First-principles data

LiZnAsO4 in I-4 was studied in DFT-HSE06, where its calculated smallest direct gap equals 5.447 eV and its hole mass (harmonic mean over directions) equals 3.055 m_e. ilmenite TiNiO3 in No. 148 ([1-100] axis strained uniaxially by +4.5%) was studied in DFT-r2SCAN (remark: not the ground state), where its calculated band gap equals 2.16 eV. Within DSH, Al2PBi in No. 122 ([001] axis strained uniaxially by -3%) is found to have a calculated band gap of 1.23 eV. Within MACE-MPA-0 (machine-learned potential), PdPtSi in No. 216 is found to have a lowest optical phonon at the zone centre (negative if imaginary) of 166.9 cm⁻¹. WH in No. 194 (-3% equibiaxial strain in (0001)) was studied in HISS+SOC, where its density of states within about 0.2 eV of the Fermi level equals 0.251 states/eV per atom, its mean Fermi velocity equals 4.643 10⁵ m/s, its energy relative to the unstrained cell equals 34.10 meV/atom and its mean in-plane stress, positive in tension equals -22.43 GPa. Within DFT-HSE06, Zn2AuCa in No. 160 is found to have an energy of formation of -0.40 eV per atom. AlCaBa2 in No. 99 (at the lattice parameters of Sr2CaAl) was studied in DFT-PBEsol, where its mean distance to the nearest neighbour equals 3.403 Å and its mean distance from the Ba site to its 13 nearest neighbours equals 4.010 Å. Al4NiCuRh6 in No. 139 was studied in DFT-r2SCAN, where its volume equals 13.0 Å³ per atom.